{"formula": "BAl4As4Sb", "sg": "I-4m2, No. 119", "xc": "BLYP", "calculated direct gap Eg,dir [eV]": 0.631}
{"formula": "Ti4N2O5", "sg": "I4cm, No. 108", "case": "on the lattice of Zr4N2O5", "xc": "AM05", "calculated direct gap Eg,dir [eV]": 1.502}
{"formula": "ordered GaSe0.625S0.375", "sg": "P3m1, No. 156", "case": "+1% biaxial strain in the (0001) plane", "xc": "GLLB-SC", "calculated direct gap Eg,dir [eV]": 1.830}
{"formula": "Zn4S2SeTe", "sg": "Pm, No. 6", "xc": "GW (G0W0@r2SCAN)", "calculated direct gap Eg,dir [eV]": 1.904}
{"formula": "CIN", "sg": "R3m, No. 160", "case": "at 1 GPa", "xc": "HSE06+D3", "calculated direct gap Eg,dir [eV]": 5.736, "reciprocal of the direction-averaged inverse hole effective mass [m₀]": 2.020}
{"formula": "HfSnPt2Se8", "sg": "P2/m, No. 10", "case": "+1.5% biaxial strain in the (001) plane, other dimensions held", "xc": "HSE06", "calculated direct gap Eg,dir [eV]": 1.308}
{"formula": "zinc blende magnesium selenide", "case": "+3% biaxial strain in the (001) plane", "xc": "mTASK", "calculated direct gap Eg,dir [eV]": 5.520, "observed": "unstrained MgSe (zincblende, F-43m): band gap 4.0 eV"}
{"formula": "Au2CdSiSe3Te", "sg": "Cm, No. 8", "xc": "r²SCAN", "calculated direct gap Eg,dir [eV]": 0.507}
{"formula": "tetragonal zircon BiVO4", "sg": "I41/amd", "case": "-2.4% biaxial strain in the (001) plane", "xc": "PBE0", "calculated direct gap Eg,dir [eV]": 4.182}
{"formula": "GeSi5", "sg": "C222, No. 21", "case": "+3% biaxial strain in the (001) plane", "xc": "GW (G0W0@HSE06)", "calculated direct gap Eg,dir [eV]": 0.865}
{"formula": "MgSbSe3", "sg": "R-3", "xc": "DD-r2SCANH", "calculated direct gap Eg,dir [eV]": 2.111}
{"formula": "LiSbSe2", "sg": "R-3m, No. 166", "xc": "LDA", "calculated direct gap Eg,dir [eV]": 0.487}
{"formula": "copper(I) dicyanamide", "sg": "Pnma, No. 62", "case": "at 12 GPa", "xc": "HSE06", "calculated direct gap Eg,dir [eV]": 3.465}
{"formula": "LaAlTeSe", "sg": "Pm, No. 6", "case": "-1.5% uniaxial strain along [010]", "xc": "HSE06", "calculated direct gap Eg,dir [eV]": 1.206, "total energy per atom referenced to zero strain [meV per atom]": 1.439, "tension-positive uniaxial stress [GPa]": -1.118}
{"formula": "AuInGa4Se8", "sg": "P-42m, No. 111", "xc": "r²SCAN", "calculated direct gap Eg,dir [eV]": 0.745}
{"formula": "Sr2SiCN4", "sg": "C2/m, No. 12", "case": "-2.4% biaxial strain in the (001) plane", "xc": "PBEsol", "calculated direct gap Eg,dir [eV]": 1.356}